Relaxed structures from a DFT study of the aqueous cleavage of the Ga-As bond of Ga(OH)2(H2O)-AsH2 (a cluster model of GaAs) by HF; 6 further explicit waters

They can include metastable forms and fragments. Learned potentials proposed many of the starting structures.

The reactants' complex (1 As, 1 F, 1 Ga, 19 H and 9 O atoms, singlet), relaxed in B3LYP-D4 in a continuum of water:
31
pbc="F F F"
O 0.258 -1.262 1.34
Ga 0.824 -1.86 -0.437
O -0.738 -2.688 -1.004
O -1.447 1.006 -1.869
As 3.048 -2.802 -0.366
F 2.338 1.462 -0.191
O 0.964 3.529 0.57
O -1.538 2.549 0.424
O -2.019 -0.004 1.386
O 2.178 0.333 2.139
O -2.892 -1.161 -0.965
O 0.864 -0.146 -1.376
H 0.969 -0.662 1.736
H -0.587 -3.282 -1.754
H -2.086 0.286 -1.662
H -1.538 1.634 -1.114
H 2.542 -4.134 0.182
H 2.955 -3.277 -1.814
H -0.028 0.294 -1.566
H 1.524 2.754 0.282
H 1.248 3.725 1.475
H -0.634 2.955 0.528
H -2.174 3.271 0.544
H -1.86 0.932 1.12
H -0.625 -0.754 1.371
H 2.983 -0.176 2.315
H 2.331 0.78 1.258
H -2.147 -1.825 -1.039
H -3.709 -1.619 -1.21
H 1.47 0.545 -0.913
H -2.476 -0.405 0.61

The products' complex (1 As, 1 F, 1 Ga, 19 H and 9 O atoms, singlet), relaxed in B3LYP-D4 in a continuum of water:
31
pbc="F F F"
O 1.424 -0.356 0.699
Ga 1.482 0.513 -1.027
O 0.974 2.261 -0.756
O 0.471 -0.384 -2.267
As 1.365 2.908 2.649
F 3.234 0.314 -1.479
O 2.021 -2.891 0.463
O -1.572 2.076 0.088
O -1.002 -0.203 1.569
O -2.242 0.304 -1.868
O -2.146 -1.956 -0.235
O 0.175 -2.926 -1.505
H 1.683 -1.335 0.673
H 1.393 2.623 0.046
H -0.468 -0.099 -2.231
H -0.645 2.266 -0.225
H 2.082 3.502 3.855
H 1.123 1.569 3.331
H 0.008 3.467 3.06
H 1.734 -3.43 1.216
H 0.484 -0.307 1.102
H 1.365 -3.07 -0.259
H -1.967 2.927 0.326
H -1.444 -0.884 1.002
H -1.287 0.654 1.177
H -2.151 1.041 -1.216
H -2.872 0.608 -2.538
H -2.324 -1.223 -0.866
H -1.387 -2.428 -0.643
H 0.161 -3.532 -2.26
H 0.327 -2.01 -1.879

An intermediate (1 As, 1 F, 1 Ga, 19 H and 9 O atoms, singlet), relaxed in B3LYP-D4 in a continuum of water:
31
pbc="F F F"
O -0.381 -1.605 0.369
Ga 0.625 -1.78 -1.291
O 0.511 -0.021 -1.96
O -2.105 0.462 -2.496
As -0.07 -3.703 -2.588
F 2.356 -1.9 -0.613
O 1.127 1.883 -0.193
O -1.121 2.192 1.281
O 2.956 0.175 1.054
O 0.926 -0.977 2.521
O -0.623 0.979 3.679
O -2.42 0.008 0.204
H -1.189 -0.988 0.32
H 1.016 0.073 -2.782
H -1.134 0.289 -2.382
H -2.427 -0.272 -3.04
H -1.372 -3.011 -2.987
H 0.661 -3.202 -3.832
H -2.057 0.838 0.595
H 0.901 1.211 -0.9
H 1.459 2.661 -0.666
H -0.294 2.175 0.73
H -1.482 3.088 1.201
H 2.872 -0.572 0.423
H 0.137 -1.361 1.214
H 1.707 -0.514 2.131
H 0.407 -0.274 2.986
H -0.134 1.573 4.268
H -0.813 1.514 2.87
H -2.441 0.182 -0.768
H 2.401 0.879 0.649

An intermediate (1 As, 1 F, 1 Ga, 19 H and 9 O atoms, singlet), relaxed in B3LYP-D4 in a continuum of water:
31
pbc="F F F"
O -2.646 1.752 -1.7
Ga -1.627 0.363 -1.089
O 0.163 0.594 -1.74
O -2.102 -1.317 -1.687
As -1.478 0.408 1.387
F 1.102 2.632 -0.751
O -1.185 3.922 -0.602
O -0.375 -3.099 -0.675
O 0.561 -2.79 1.919
O 1.728 -1.427 -1.33
O 1.883 1.73 1.571
O 2.547 -0.935 1.226
H -2.252 2.588 -1.366
H -1.118 4.709 -1.163
H -3.024 -1.527 -1.476
H 1.065 -2.136 -1.161
H -2.685 -0.15 2.078
H -1.348 1.775 1.983
H -1.083 -2.503 -1.049
H -0.349 -0.355 1.997
H -0.292 3.489 -0.657
H -0.53 -3.977 -1.053
H 2.675 2.227 1.824
H 0.181 -2.949 1.023
H 0.959 -3.635 2.176
H 0.794 -0.194 -1.587
H 2.112 -1.239 -0.434
H 0.606 1.449 -1.346
H 1.606 2.11 0.693
H 1.842 -1.513 1.596
H 2.269 -0.003 1.395

An intermediate (1 As, 1 F, 1 Ga, 19 H and 9 O atoms, singlet), relaxed in B3LYP-D4 in a continuum of water:
31
pbc="F F F"
O -2.598 2.326 1.37
Ga -1.176 1.199 1.029
O -0.834 0.839 -0.844
O 0.024 0.468 2.252
As 0.602 3.257 0.798
F -1.645 -1.15 -2.078
O 2.239 -0.362 1.049
O -2.435 -0.397 1.235
O 1.24 -2.748 0.015
O 1.7 0.575 -1.479
O 0.823 -1.81 -2.601
O -1.533 -2.551 0.121
H -2.339 3.257 1.323
H -1.24 0.013 -1.314
H -0.359 -0.306 2.693
H 0.948 -2.224 -3.467
H 0.404 4.304 -0.27
H 2.059 2.954 0.55
H 1.201 -2.523 -0.94
H 2.038 0.279 -0.601
H 3.018 -0.235 1.61
H -3.315 -0.264 0.847
H -2.077 -1.275 0.861
H 0.764 4.176 1.984
H 1.656 -1.959 0.431
H 1.556 -0.258 -1.983
H 0.148 0.829 -1.087
H 1.452 -0.018 1.565
H -0.149 -1.604 -2.518
H -1.622 -2.14 -0.779
H -0.555 -2.651 0.228

An intermediate (1 As, 1 F, 1 Ga, 19 H and 9 O atoms, singlet), relaxed in B3LYP-D4 in a continuum of water:
31
pbc="F F F"
O -1.446 0.606 -0.787
Ga -0.399 0.278 0.915
O -0.579 2.039 1.475
O 1.127 -0.419 0.128
As 0.801 -0.483 3.326
F -1.737 -0.89 1.461
O -0.225 2.516 -2.231
O 1.222 0.234 -2.698
O 0.446 -3.013 -0.5
O 0.693 3.814 -0.079
O -0.952 -1.493 -2.379
O -1.265 -3.523 1.672
H -1.076 1.354 -1.333
H -0.295 2.15 2.394
H 1.199 -0.155 -0.812
H 2.001 0.311 -3.268
H 0.076 -0.338 4.645
H 2.118 0.122 3.757
H 1.192 -1.935 3.475
H 0.153 3.097 -1.514
H -1.377 -0.202 -1.376
H -0.702 3.097 -2.843
H 0.802 1.125 -2.682
H 0.772 -2.127 -0.201
H -0.142 -3.308 0.23
H 1.647 3.698 0.04
H 0.267 3.166 0.55
H -0.169 -1.003 -2.714
H -0.558 -2.144 -1.75
H -2.077 -4 1.444
H -1.514 -2.571 1.652

The products' complex (1 As, 1 F, 1 Ga, 19 H and 9 O atoms, singlet), relaxed in B3LYP-D4 in a continuum of water:
31
pbc="F F F"
O 0.985 -0.449 0.083
Ga 0.256 0.578 -1.302
O -0.302 2.093 -0.033
O -1.529 0.408 -1.797
As 2.675 2.764 1.499
F 1.402 1.747 -2.134
O -0.29 -3.161 -2.163
O -2.926 -0.652 0.212
O 0.791 -0.83 -2.776
O 0.605 -0.072 2.718
O -0.846 -2.497 0.413
O -1.76 1.145 1.948
H 1.757 -0.956 -0.211
H 0.49 2.474 0.405
H 1.195 0.633 3.025
H -0.898 1.782 0.721
H 3.683 3.9 1.607
H 3.698 1.757 0.994
H 2.827 2.346 2.955
H -0.578 -2.997 -1.224
H -1.002 0.658 2.352
H -1.107 -3.324 -2.659
H -1.628 -0.176 -2.563
H 0.408 -1.742 -2.588
H 1.748 -0.949 -2.887
H -2.491 -0.242 -0.592
H 0.832 -0.194 1.758
H -3.869 -0.732 0.006
H -1.691 -1.998 0.404
H -2.272 0.466 1.449
H -0.164 -1.782 0.376
